Computed values

We ran r²SCAN+rVV10 on the band of the O-H stretch of hydrogen-bonded OH bonded to Hf and Si (one mode per cell) at the reacting site before the step O-HfCl3* + tBuOH → O-HfCl2(OtBu)* + HCl (earlier: HfCl4 binds at O-H and loses Cl as HCl) on α-cristobalite SiO₂(101) slab bearing 4.9 single silanols (≡Si-OH) per square nanometer of surface (1.6 nm² cell) (remark: not checked against measurements) and found that its integrated IR absorption intensity per cell, polarised along the surface normal is 0.4 km/mol.
We ran r²SCAN+rVV10 on the band of the symmetric C-H stretch of CH3 bonded to three Ru (one mode per cell) at the reacting site after the step InMe3 → InMe2* + Me* on pristine Ru(0001) slab (1.0 nm² cell) (remark: not checked against measurements; the product may have lower forms) and found that its integrated IR absorption intensity per cell, polarised along the surface normal is 0.0 km/mol.
When the band of the N-H stretch of weakly hydrogen-bonded NH bonded to two Si (2 modes per cell) at the reacting site before the step Ru(chd)(CO)3 → Ru(chd)(CO)2* + CO (chd = 1,3-cyclohexadiene) on (0001) surface of β-Si₃N₄ bearing 6.0 NH₂ and 6.0 NH per square nanometer (1.5 nm² cell) is calculated with r²SCAN+rVV10 (remark: not checked against measurements), the integrated IR absorption intensity per cell, polarised along the surface normal is 22 km/mol.
We ran PBEsol on the band of the bend of GeH bonded to Ge and two Si (2 modes per cell) at the reacting site after the step SiH3CH3(g) → SiH2CH3* + H* (at two bonded surface atoms (bare Ge and bare Ge)) on otherwise H-covered Si(110) (1.3 nm² cell) (remark: not checked against measurements; the product may have lower forms) and found that its integrated IR absorption intensity per cell, polarised along the surface normal is 0.8 km/mol.
When the band of the bend of OH bonded to two Hf (the highest in wavenumber of 3 such; one mode per cell) at the reacting site after the step O-H* + O-MoO2Cl* → (O)2MoO2* + HCl (earlier: MoO2Cl2 binds at O-H and loses Cl as HCl) on hydroxylated monoclinic HfO2(001), with 7.6 bridging OH per nm² (1.1 nm² cell) is calculated with PBEsol (remark: not checked against measurements; the product may have lower forms; rough, from few k-points), the in-plane infrared intensity Ix + Iy per cell is 140 km/mol.
When the band of the symmetric Mo-Si stretch of SiH bonded to four Mo (one mode per cell) at the reacting site after the step SiH2* → SiH* + H* (earlier: SiH4 dissociates at its bond to H, then the fragment gives H to the face) on pristine Mo(110) slab (1.1 nm² cell) is calculated with rev-vdW-DF2 (remark: not checked against measurements; the product may have lower forms), the integrated IR absorption intensity per cell, polarised along the surface normal is 0.7 km/mol.